When BaAl<sub>2</sub>O<sub>4</sub> (P6<sub>3</sub>22) (uniaxial strain ε = -1.2% along [0001]) is calculated with PBEsol, the CBM effective mass is 0.43 m₀.
We ran PBEsol on Rb2PdS2 (Cmc21) and found that its heat of formation is -0.90 eV/atom.
We ran r2SCAN on NiPtAu2Ag4 (Pm) (+3% biaxial strain in the (001) plane, other dimensions held) and found that its density of states within about 0.2 eV of the Fermi energy is 0.490 states/eV per atom, its strain energy per atom is 26.40 meV atom⁻¹ and its average in-plane normal stress (+ tensile, − compressive) is 7.923 GPa.
We ran r2SCAN on SrIn2SnO6 (R-3) (+1% biaxial strain in the (0001) plane, other dimensions held) (remark: doubtful) and found that its directionally averaged hole effective mass (harmonic mean) is 2.466 m₀.
We ran r2SCAN on Lu<sub>6</sub>As<sub>2</sub>Sb<sub>3</sub>Bi (C2/m) and found that its density of states within about 0.4 eV of the Fermi energy is 0.116 states/eV per atom.
When Ag<sub>2</sub>UO<sub>4</sub> (I4/mmm) is calculated with SevenNet-0 (machine-learned potential), the modulus of rigidity (Hill average) is 17.45 GPa, the modulus of elasticity (Hill average) is 49.36 GPa, the c<sub>11</sub> is 148.0 GPa, the c<sub>12</sub> is 67.27 GPa, the c<sub>13</sub> is 74.62 GPa and the c<sub>33</sub> is 132.3 GPa.
When Pd<sub>6</sub>Te<sub>5</sub>S (R32) is calculated with r2SCAN, the average volume per atom is 20.9 Å³ per atom.
When YTlB<sub>2</sub>O<sub>6</sub> (R-3) is calculated with r2SCAN, the CBM effective mass is 0.80 m₀.